Calculated properties

HSE06 predicts that AuCuKRbCl<sub>2</sub>Br<sub>4</sub> (I-4m2) has a cell volume per atom of 31.3 Å^3/atom.
PET-MAD-S 1.6+D3(BJ) (machine-learned potential) predicts that Zn<sub>2</sub>AgCu<sub>3</sub>Si<sub>2</sub>S<sub>8</sub> (C2) has a cell volume per atom of 18.3 Å^3/atom.
r2SCAN+D3(BJ) predicts that WSSe (Pmma) has a cell volume per atom of 19.3 Å^3/atom.
CHGNet 0.3.0 (machine-learned potential) gives In<sub>4</sub>Pd (P4/nbm) a cell volume per atom of 24.4 Å^3/atom.
r²SCAN predicts that CdSc<sub>2</sub> (Fmmm) has a cell volume per atom of 23.0 Å^3/atom.
PBEsol gives Ag<sub>3</sub>PtMg<sub>2</sub>O<sub>6</sub> (C2/m) a cell volume per atom of 12.4 Å^3/atom.
PET-MAD-S 1.6+D3(BJ) (machine-learned potential) gives ScSbS<sub>3</sub> (C2/m) a cell volume per atom of 21.5 Å^3/atom.
PBEsol gives SnSr<sub>5</sub>Se<sub>6</sub> (C2/m) a cell volume per atom of 29.4 Å^3/atom.
r²SCAN gives Cu2FeSiSe4 (Fmm2) (remark: not the ground state) a cell volume per atom of 21.1 Å^3/atom.
r²SCAN predicts that SnAgGeSe<sub>4</sub> (C2) has a cell volume per atom of 29.8 Å^3/atom.
PBEsol gives ScY<sub>3</sub>Si<sub>6</sub>Ge<sub>6</sub> (Cm) a cell volume per atom of 18.7 Å^3/atom.
PBEsol gives Ir4Cu3Ni (Fmm2) a cell volume per atom of 12.8 Å^3/atom.